Experimentally, NiTeSe (kitkaite, P-3m1) has a density of 7.19 g/cm³ (calculated from cell). Within r2SCAN+rVV10, NiTeSe [P3m1] is found to have a density of 7.29 g/cm³, an energy above competing phases of 7 meV/atom, a cohesive energy of 3.66 eV/atom and a states at Fermi level of 0.41 per eV per atom.
YPt2SnSi [P4/nmm] was studied in r²SCAN, where its density equals 10.83 g/cm³, its energy above competing phases equals 23 meV/atom, its cohesive energy equals 5.71 eV/atom and its states at Fermi level equals 0.50 per eV per atom.
LaNaS2 [P-3m1, No. 164] was studied in r²SCAN, where its density equals 3.63 g/cm³, its energy above competing phases equals 29 meV/atom and its cohesive energy equals 4.83 eV/atom.
Mn3NH3S3 [P21/m, No. 11] was studied in r2SCAN+rVV10, where its density equals 3.47 g/cm³ and its cohesive energy equals 3.91 eV/atom.
Bi4O5Te [P1, No. 1] was studied in r2SCAN+rVV10, where its density equals 9.12 g/cm³, its energy above competing phases equals 38 meV/atom and its cohesive energy equals 3.84 eV/atom.
Within r²SCAN, NiLa2As2 [P63/mmc, No. 194] is found to have a density of 6.71 g/cm³, an energy above competing phases of 49 meV/atom, a cohesive energy of 5.07 eV/atom and a states at Fermi level of 0.19 per eV per atom.
Within r2SCAN+rVV10, Sc(OH)2Br [P-3m1] is found to have a density of 3.03 g/cm³, an energy above competing phases of 64 meV/atom and a cohesive energy of 4.71 eV/atom.
KSmPdO3 [C2/m] was studied in r²SCAN, where its density equals 6.23 g/cm³ and its energy above competing phases equals -5 meV/atom.
ZnSc6SiO2 [Fm-3m, No. 225] was studied in r²SCAN, where its density equals 4.08 g/cm³, its cohesive energy equals 5.16 eV/atom and its states at Fermi level equals 0.61 per eV per atom.
GaNi2Y2 [Immm, No. 71] was studied in r²SCAN, where its density equals 6.60 g/cm³, its energy above competing phases equals -10 meV/atom, its cohesive energy equals 4.63 eV/atom and its states at Fermi level equals 0.57 per eV per atom.
Within r²SCAN, H2B4O7 [P21, No. 4] is found to have a density of 2.86 g/cm³ and a cohesive energy of 5.96 eV/atom.
Be3Eu2SiP2 [P3m1, No. 156] was studied in r²SCAN, where its density equals 4.92 g/cm³, its energy above competing phases equals 47 meV/atom, its cohesive energy equals 4.09 eV/atom and its states at Fermi level equals 0.46 per eV per atom.
Within r²SCAN, YCoB2 [Pnma] is found to have a density of 6.13 g/cm³, an energy above competing phases of 77 meV/atom and a cohesive energy of 5.80 eV/atom.
Within r²SCAN, Li4Ag2Sb4S9 [C2/m] is found to have a density of 3.88 g/cm³ and a cohesive energy of 3.18 eV/atom.
MgFe3O10P2 [C2, No. 5] was studied in r2SCAN+U, where its density equals 3.86 g/cm³ and its energy above competing phases equals 17 meV/atom.
AlFeBi2O6 [R3, No. 146] was studied in r2SCAN+U, where its density equals 8.34 g/cm³ and its energy above competing phases equals 45 meV/atom.